Simulation summary

Q: What does DFT-r2SCAN give for beryllium oxide (space group P6_3mc) (wurtzite structure, in shear on (10-10) along [-12-10], other stresses relaxed)?
A: The length of the most stretched Be–O bond at 17.5% shear strain is 1.710 Å, the length of the most stretched Be–O bond at 21% shear strain is 1.725 Å, the length of the most stretched Be–O bond at 24.5% shear strain is 1.741 Å, the length of the most stretched Be–O bond at 28% shear strain is 1.756 Å, the length of the most stretched Be–O bond at 31.5% shear strain is 1.770 Å and the length of the most stretched Be–O bond at 35% shear strain is 1.784 Å.